{"formula": "Cr₂Mn₂Li₃O₈", "sg": "P1̄, No. 2", "xc": "r²SCAN+U", "electron effective mass [electron masses]": 2.20}
{"formula": "IrMgSr₂O₆", "sg": "I4/m, No. 87", "xc": "r²SCAN", "electron effective mass [electron masses]": 0.97}
{"formula": "PbCdF6", "sg": "P-31c", "xc": "r²SCAN", "electron effective mass [electron masses]": 0.62}
{"formula": "Ag₃Cs₃As₂", "sg": "R3̄m, No. 166", "xc": "r²SCAN+rVV10", "electron effective mass [electron masses]": 0.43}
{"formula": "barium stannate (BaSnO₃)", "sg": "C2/c, No. 15", "xc": "r²SCAN", "electron effective mass [electron masses]": 0.45, "measured": "BaSnO3 (cubic perovskite, Pm-3m): electron mass 0.19 m_e (film, 1.6e+19 carriers per cm³, n-type, at or below this carrier density)"}
{"formula": "InSbBr₆", "sg": "C2, No. 5", "xc": "r²SCAN+rVV10", "electron effective mass [electron masses]": 1.20}
{"formula": "SiBr4", "sg": "P21/c", "xc": "r²SCAN+rVV10", "electron effective mass [electron masses]": 0.98}
{"formula": "Sc₃OCl₇", "sg": "P3m1, No. 156", "xc": "r²SCAN+rVV10", "electron effective mass [electron masses]": 2.60}
{"formula": "VSnO₄", "sg": "Cmmm, No. 65", "xc": "r²SCAN+U", "electron effective mass [electron masses]": 2.70}
{"formula": "AgSbP₂S₆", "sg": "P1̄, No. 2", "xc": "r²SCAN+rVV10", "electron effective mass [electron masses]": 0.50}
{"formula": "Mg₄Ca₃SrSi₈O₂₄", "sg": "P2, No. 3", "xc": "r²SCAN", "electron effective mass [electron masses]": 0.46}
{"formula": "CeLaO₂Te", "sg": "I4mm, No. 107", "xc": "r²SCAN", "electron effective mass [electron masses]": 2.00}